formula, space group, system, theory, remark, result
orthorhombic TiSi2 (titanium silicide), No. 63, "free-standing 2.25 nm thick (010) film, 16-atomic-layer slab, Si-terminated on both sides, unrelaxed spacing of 1.99 Å to the subsurface Ti layer", PBEsol on rescaled r²SCAN geometries, not checked against measurements, "energy ΔE above the bulk crystal at T = 0 K with diamond-phase Si as the reservoir for atoms in excess of stoichiometry 0.133 eV per atom; nominal-area surface energy γ (0 K, excess atoms at the chemical potential of bulk Si in the diamond structure) 1.72 J/m2"
trigonal intermetallic Pt2Al3, No. 164, "free-standing 0.76 nm diameter [2-1-10] nanowire, Al7Pt5 per period, 12 atoms in total", r²SCAN, not checked against measurements, "formation energy per atom relative to the bulk compound at 0 K (chemical potential of excess atoms taken from platinum metal) 1.040 eV per atom; nominal-area surface energy γ (0 K, excess atoms at the chemical potential of bulk Pt metal) 1.99 J/m2"
PdSi, Pnma, "free-standing 0.45 nm diameter [100] nanowire, 6 atoms per repeat, as Pd3Si3", RPBE on rescaled r²SCAN geometries, not checked against measurements; partly reconstructed from the ideal cut, energy per atom relative to the bulk crystal at 0 K 1.015 eV per atom; effective surface energy γ_eff at 0 K (excess energy per nominal area) 1.21 J/m2
tetragonal intermetallic Al3Ti, No. 139, "free-standing 0.86 nm diameter [110] nanowire, D0₂₂ phase, 20 atoms per 1D unit cell, Al15Ti5", RPBE on rescaled r²SCAN geometries, not checked against measurements, energy per atom relative to the bulk crystal at 0 K 0.736 eV per atom; effective surface energy γ_eff at 0 K (excess energy per nominal area) 1.58 J/m2
tetragonal intermetallic Ru2Al3, No. 139, "free-standing 0.65 nm thick (110) film, thickness of 3 atomic planes", RPBE on rescaled r²SCAN geometries, not checked against measurements, energy per atom relative to the bulk crystal at 0 K 0.489 eV per atom; effective surface energy γ_eff at 0 K (excess energy per nominal area) 1.85 J/m2
cubic OsSi (osmium silicide), No. 221, "free-standing 0.94 nm diameter [100] nanowire, Os8Si8 per period, 16 atoms in total", r²SCAN, "not checked against measurements; magnetic here, unlike the bulk, perhaps spuriously", energy per atom relative to the bulk crystal at 0 K 0.830 eV per atom; effective surface energy γ_eff at 0 K (excess energy per nominal area) 2.45 J/m2
cubic intermetallic AuAl2, No. 225, "free-standing 1.06 nm thick (110) film, thickness of 5 atomic planes", PBEsol on rescaled r²SCAN geometries, not checked against measurements, energy per atom relative to the bulk crystal at 0 K 0.285 eV per atom; effective surface energy γ_eff at 0 K (excess energy per nominal area) 1.35 J/m2
hexagonal WC (tungsten carbide), No. 187, "free-standing 1.86 nm diameter [2-1-10] nanowire, W38C38 per period, 76 atoms in total", PBEsol on rescaled r²SCAN geometries, not checked against measurements, energy per atom relative to the bulk crystal at 0 K 0.633 eV per atom; effective surface energy γ_eff at 0 K (excess energy per nominal area) 4.56 J/m2
Al3Zr, I4/mmm, "free-standing 0.81 nm diameter [100] nanowire, D023 structure, 12 atoms per repeat, as Al9Zr3", RPBE on rescaled r²SCAN geometries, not checked against measurements, energy per atom relative to the bulk crystal at 0 K 0.938 eV per atom; effective surface energy γ_eff at 0 K (excess energy per nominal area) 1.73 J/m2
hexagonal VSi2 (vanadium silicide), No. 180, "free-standing 0.82 nm diameter [0001] nanowire, V9Si18 per period, 27 atoms in total", PBEsol on rescaled r²SCAN geometries, not checked against measurements, energy per atom relative to the bulk crystal at 0 K 0.937 eV per atom; effective surface energy γ_eff at 0 K (excess energy per nominal area) 2.48 J/m2
trigonal intermetallic Pd2Al3, No. 164, "free-standing 1.05 nm thick (11-20) film, thickness of 5 atomic planes", PBEsol on rescaled r²SCAN geometries, not checked against measurements, energy per atom relative to the bulk crystal at 0 K 0.287 eV per atom; effective surface energy γ_eff at 0 K (excess energy per nominal area) 1.53 J/m2
trigonal Ta2N (tantalum nitride), No. 164, "free-standing 2.94 nm thick (0001) film, 18-atomic-layer slab, Ta-terminated on both sides, unrelaxed spacing of 1.26 Å to the subsurface N layer", r²SCAN, not checked against measurements, energy per atom relative to the bulk crystal at 0 K 0.177 eV per atom; effective surface energy γ_eff at 0 K (excess energy per nominal area) 3.11 J/m2